Calculated properties

Formula & Case & Functional & Remark & ε$_{vert}$(0→-1) − E$_{VBM}$(In$_{0.5}$Ga$_{0.5}$As) [eV] & Relaxation energy after the vertical transition from charge 0 to -1 [eV] & ε$_{vert}$(-1→0) − E$_{VBM}$(In$_{0.5}$Ga$_{0.5}$As) [eV] & Relaxation energy after the vertical transition from charge -1 to 0 [eV] & Configuration coordinate displacement ΔQ for the 0/-1 transition [amu^½ Å] \\
\hline
an In vacancy near the interface of Al2O3 on As-terminated In0.5Ga0.5As(001) & 5.4 Å into the In0.5Ga0.5As from interface 2, the lower As-terminated (001) face of In0.5Ga0.5As against Al2O3, at a site bonded to 4 As & HSE06 & one site in one model; a metastable level; this method missed its lab check & 0.28 & 0.20 & -0.10 & 0.18 & 4.5 \\